DFT results

1. Cu/Ti/Cu sandwich with fcc (111) leads and a 7-plane hcp Ti(0001) spacer, layers given from bottom to top, coincidence supercell of 4:3:4 surface cells, strain ≤ 0.4%, close-packed directions rotated by 30° then 30° from one crystal to the next, leads in twin orientation: r2SCAN (remark: an idealized interface) interlayer spacing at the bottom Cu/Ti interface 2.27 angstrom, min. interfacial d(Cu-Ti) (bottom Cu to Ti layer) 2.49 angstrom
2. non-crystalline Si3N4 with 4.3 surface NH2 and 4.3 surface NH per square nanometer, reaction N-H* + HfCp(NMe2)3 → N-Hf(C5H5)(NMe2)2* + HNMe2 (HfCp(NMe2)3 = (cyclopentadienyl)tris(dimethylamido)hafnium) at a full inhibitor layer of butylamine (bound by BuNH2 → C4H11N*; 1.7 per nm²), less one molecule per cell,, A = 1.16 nm² per cell: rev-vdW-DF2//r2SCAN+rVV10 (remark: not checked against measurements; its edge-sharing tetrahedra may be unusually reactive; one patch of a glass that a learned potential made; the slab has a lower form) ΔE_TS (vs. separated reactants) 0.02 eV, ΔE‡ (from the adsorbed state) 1.08 eV, change in transition-state energy on inhibition, inhibited minus uninhibited, most favourable site on each surface 0.33 eV, ΔE_r for non-interacting reactants going to non-interacting products -0.70 eV
3. interstitial-type H defect near the interface of a monoclinic HfO2(001) layer on non-crystalline SiO2, 6.3 Å into the amorphous SiO2 from interface 1, bonded to 1 O at charge +1, bonded to 1 Si at charge -1, Fermi level at the VBM of monoclinic HfO2, against H2 molecules: HISS (remark: one site in one model; its depth differs with its charge; not checked against measurements) E^f (q = -1) 6.40 eV
4. gaseous GaH(OEt), name: ethoxohydridogallium: binary-encounter-Bethe (BEB) theory on Hartree-Fock orbitals with an ωB97M-V threshold (remark: not checked against measurements) electron-impact TICS at 10 eV 0.263 Å², electron-impact TICS at 12 eV 0.554 Å², electron-impact TICS at 15 eV 1.45 Å², electron-impact TICS at 20 eV 3.57 Å², electron-impact TICS at 30 eV 6.72 Å², electron-impact TICS at 50 eV 9.47 Å²
5. N on O's site in amorphous In-Ga-Zn oxide (In:Ga:Zn = 3:1:1), at an O site originally bonded to Ga at 1.87 Å, In at 2.18 Å, In at 2.25 Å, In at 2.30 Å, Fermi level at the conduction band minimum, against ½N2 and ½O2: HSE06 (remark: a learned potential made the glass; not checked against measurements, and a related check on crystals missed; a single hole may be bound too weakly; one site in one model) defect formation energy E^f[X^q] for q = 0 5.01 eV
6. gas-phase ion-pair formation e⁻ + SnH2(NMe2)2 → SnH2(NMe2)⁺ + NMe2⁻ + e⁻: PBE0-D3(BJ)//ωB97X-D3(BJ) (remark: not checked against measurements) thermochemical onset at 0 K 8.56 eV
7. ZrO2:Al (Pca2₁, 18.8% cation-site substitution, 4.69% of O sites vacant for charge balance), at zero stress, single quasirandom Zr26Al6O61 supercell without domain walls, tensor axes: 1 long axis, 3 along P (P = 0 in fluorite): r2SCAN (remark: not checked against measurements; the polar phase is strongly distorted) elastic stiffness coefficient c11 (Voigt notation) 256 GPa, elastic stiffness coefficient c22 (Voigt notation) 340 GPa, elastic stiffness coefficient c33 (Voigt notation) 360 GPa, elastic stiffness coefficient c23 (Voigt notation) 132 GPa, elastic stiffness coefficient c13 (Voigt notation) 86 GPa, elastic stiffness coefficient c12 (Voigt notation) 129 GPa
8. amorphous SiO2 surface with a coverage of 4.1 OH/nm², etch step (*O)2SiF2 + HF(g) + MeOH(g) → (*O)SiF3 + *OH + CH3OH(g) (HF breaking the Si-O back bond, with MeOH as the proton's relay; once the site has reacted with 1 HF), Si site with initial bond lengths Si-F 1.57, 1.58 Å and Si-O 1.60, 1.61 Å, breaking the 1.61 Å bond, 1.45 nm² cell: HSE06-D3(BJ)//r2SCAN+rVV10 (remark: one patch of a glass that a learned potential made; one site of one small amorphous model; the surface is metastable, as it has a lower form) calculated thin-slab energy gap before the reaction step, taking surface states into account 7.42 eV, HOMO level of the slab before the etch step (E_vac = 0) -8.96 eV, E_LUMO − E_vac of the slab before reaction -1.54 eV, calculated E_LUMO − E_HOMO of the reacted thin slab (surface states counted, any gas product removed) 7.51 eV, E_HOMO of the reacted slab (E_vac = 0, any gas product removed) -9.12 eV, position of the slab's lowest empty electronic level after the step and loss of any gaseous product (vacuum level set to zero) -1.62 eV
9. amorphous In-Ga-Zn oxide (In:Ga:Zn = 2:1:1), Ga atom (with a share of the trapped electrons; neighbours O at 1.86 and 1.90 Å; H at 1.99 Å; nearest metal Ga at 2.48 Å; 1.99 Å from the defect) at an O vacancy holding one H (charge -1; as H on metal; the missing O was bonded to 1 In, 1 Ga and 1 Zn; nearest metals Zn at 1.9 Å, In at 2.2 Å, Ga at 2.4 Å, Ga at 3.0 Å and Ga at 3.4 Å): r2SCAN (remark: not checked against measurements; a learned potential made the glass; metals trap two of the electrons, and in HSE06 such forms are almost never as stable as charge +1; includes a lasting rearrangement of the glass; without the cell's charged background, about 0.2 eV higher per unit of positive charge; with the core hole its sign may differ) Ga 1s BE shift (initial state only) vs. mean Ga BE of the defect-free film 0.62 eV, Ga 1s BE shift (initial state only, same atom, defective minus pristine) 0.45 eV
10. O vacancy holding two H in amorphous Ga-Zn oxide (Ga:Zn = 1:1): r2SCAN (remark: a learned potential made the glass; not checked against measurements; the RPA puts such levels lower in energy) site-to-site variation (standard deviation) of the +2/0 defect level 0.27 eV, standard deviation over sites of the transition level ε(+2/0), including any exothermic hop at each charge 0.18 eV
11. H-covered Ru(0001) (θ = 1 ML, fcc sites), C atom (bonded to 3 H and N; one of 2 alike) of intact adsorbed 1,3-dimethylimidazol-2-ylidene, adsorbate coverage of 0.99 per nm²: RPBE ΔSCF on r2SCAN+rVV10 geometries (remark: its lab check passed, but had no case like this; at best metastable, as a reacted form is lower; the hole is probably overscreened in this small cell) C 1s XPS peak position on a Fermi-referenced binding-energy scale calibrated with one measured line 286.19 eV
12. wurtzite AlN [P63mc], Ce on Al's site: r2SCAN Ce–N nearest-neighbour bond length for charge 0 2.22 angstrom, cerium displacement from the lattice site in the 0 charge state 0.01 angstrom, Ce–N nearest-neighbour bond length for charge -1 2.25 angstrom, cerium displacement from the lattice site in the -1 charge state 0.03 angstrom
13. the aqueous conversion of [In(NO3)(H2O)5]²⁺ (octahedral, singlet, ligand bound by 1 O) to [In(NO3)(H2O)6]²⁺ (capped trigonal prismatic, singlet, ligand bound by 1 O), balanced by liquid water; ligand, in any protonation state: nitrate: r2SCAN-D4/SMD//B3LYP-D4 with no outer waters (remark: not checked against measurements) ΔG⦵ at 25 °C 6.1 kJ mol⁻¹
14. Zn/Ge co-substituted wurtzite GaN with cation-site fractions of 8.33% Zn and 8.33% Ge, relaxed lattice parameters and positions (zero stress), one Ga40Zn4Ge4N48 SQS, no configurational averaging: r2SCAN (remark: the same calculation in r2SCAN+rVV10 missed its lab check) ε∞ (E ⊥ c) 5.50, high-frequency dielectric constant parallel to the c axis 5.69
15. CH3F adsorbed on Al-terminated RuAl(100): optB88-vdW//rev-vdW-DF2 (remark: the same calculation in rev-vdW-DF2 missed its lab check) adsorbate binding energy (negative = attractive) -0.34 eV, formation energy relative to CH4(g), HF(g) and H2(g) 0.73 eV
16. In3AlAs4 [P-43m], Fe on In's site, an ordered alloy: HSE06 Fe–As nearest-neighbour bond length for charge 0 2.46 angstrom, iron displacement from the lattice site in the 0 charge state 0.01 angstrom, Fe–As nearest-neighbour bond length for charge -1 2.48 angstrom, iron displacement from the lattice site in the -1 charge state 0.01 angstrom